Crystal; Symmetry; Theory; Result
Al₃LaY₂; P4/mmm; r2SCAN; "ratio of absorption cross-section to particle volume for a small sphere suspended in water at wavelengths of 400 to 700 nm 13 μm²/μm³; ratio of absorption cross-section to particle volume for a small sphere suspended in water at wavelengths of 700 to 1350 nm 3.1 μm²/μm³"
Cl₆CuInRb; C2; r2SCAN+rVV10; magnetic moment 0.11 Bohr magnetons per atom